| Formula | Space group | Case | Functional | Remark | Result | experiment |
|---|---|---|---|---|---|---|
| PtMoTiSi₃ | Amm2 | -1.2% uniaxial deformation along [001] | DFT (PBEsol) | - | d_max from Pt to its first coordination shell 2.368 angstrom; average transverse strain 0.358 % | - |
| Ni₁₅CoFe₄ | P4/mmm | - | r²SCAN+rVV10 | - | average DOS within approximately ±0.4 eV of the Fermi level 0.707 states/eV per atom; spin polarization P close to the Fermi level -59.60 %; largest atomic spin magnetic moment 3.216 Bohr magnetons | - |
| Ni₄Pd₃Pt | I4/mmm | - | rMS-RPBEl | - | average DOS within approximately ±0.2 eV of the Fermi level 1.104 states/eV per atom; spin polarization P close to the Fermi level -70.14 %; largest atomic spin magnetic moment 0.881 Bohr magnetons | - |
| Ga₄InAsPSb₃ | P1 | - | MACE-MPA-0 (machine-learned potential) | - | ΔHf -0.2 eV per atom | - |
| CuCsBr₂I | I4/mmm | - | B1WC | - | volume 32 Å³/atom | - |
| SeOCl₂ | P2₁/m | - | HSE06+D3 | doubtful: two programs disagree under rev-vdW-DF2 | volume 27 Å³/atom | - |
| ZrPbO₃ | R-3c | [1-100], [0001] shear strain component = +4.5% | DFT (r2SCAN) | - | onset energy of strong light absorption (abs. coeff. 10/μm) 3.892 eV; R at 589 nm 19.30 %; 589 nm refractive index 2.567; extinction coefficient κ (λ = 589 nm) 0.000; 193 nm refractive index 2.542; extinction coefficient κ (λ = 193 nm) 1.834 | unstrained ZrPbO3 (Pbam): refractive index = 2.2 (at 589 nm, greatest principal value) |
| AlVSc₂O₆ | R3 | - | LDA+U | - | largest atomic spin magnetic moment 1.804 Bohr magnetons | - |
| SnIn₂Au₄Ca | R-3m | - | PET-OMat-S (machine-learned potential) | - | ΔHf -0.4 eV per atom | - |
| K2CuAuCl6 | I4/mmm | - | PET-MAD-S 1.6 (machine-learned potential) | - | ΔHf -1.3 eV per atom | - |
| Ga₂PbNi₂ | P6₃/mmc | - | DFT (PBEsol) | - | calculated energy band gap 0.0 eV | - |
| AsSb₂S₄ | R-3m | - | TM | doubtful: it includes the strain energy of another functional's geometry | ΔHf -0.1 eV per atom | - |